1. Fe4SbAs3S4 (space group P1): DFT-PBE (remark: doubtful: it includes the strain energy of another functional's geometry) mixing energy relative to FeSbS and FeAsS in the P21/c structure 18.26 meV per atom